Simulation summary

Formula  Symmetry  Theory  Energy of mixing from SnB2O3F2 and GeB2O3F2 in the P31m structure [meV/atom]  Hole mass (harmonic mean over directions) [m_e]
SnGeB4O6F4  No. 8  rev-vdW-DF2  1.233  1.910